Within HSEsol, LuSbI6 (C2) is found to have a calculated E_g^dir of 3.214 eV.
Within HSE06 hybrid DFT, Ni5Co (P2/m) is found to have a total magnetic moment per atom of 0.96 μ_B/atom.
Hg2GeTe4 (I-42m) was studied in r2SCAN meta-GGA, where its average electron effective mass equals 0.10 m0.
AuCs2F (R-3m) was studied in HSE06 hybrid DFT (remark: without LO-TO splitting), where its maximum zone-center phonon frequency (no LO-TO splitting) equals 134 1/cm.